Computed values

| crystal | symmetry | system | method | first peak position above the first inflection point [eV] |
|---|---|---|---|---|
| BaCu2O2 | I41/amd | element: O, hole: whole | r2SCAN | 0.6 |